When a neutral Zn vacancy in a sheet of PbZnTe2 (36-atom cell) is calculated with HISS, the computed widest gap near the Fermi level is 1.991 eV and the largest spin moment on one atom is 0.156 μB.